Compound; Case; Method; Remark; Zero-point correction to the activation barrier [eV]; Zero-point energy correction to the reaction energy, products separated [eV]
Si₀.₅Ge₀.₅(100)-(2×1) with its dimer atoms each bearing one Cl; "etch step (*Si)2GeCl2 → the surface without it + GeCl2(g) (GeCl2 leaving; once the site has reacted with 1 Cl2), starting geometry around one Ge atom: Ge-Cl bonds of 2.14 and 2.24 Å, Ge-Si bonds of 2.37 and 2.46 Å, in a cell of 1.22 nm²"; r2SCAN+rVV10; "includes the strain of a crowded layer; one random arrangement of the alloy"; -0.04; -0.08